Calculated properties

formula; space group; functional; result
Sm3AuO6; P-1; r2SCANh; heat of formation -2.9 eV/atom
Bi4SiSe7; P-3m1; the study of doping limits (r2SCAN+rVV10, against HSE06's band edges); "n-type dopability limit below the conduction-band minimum (CBM) 1.54 eV; lowest Fermi level attainable by p-type doping, referenced to the VBM 2.14 eV"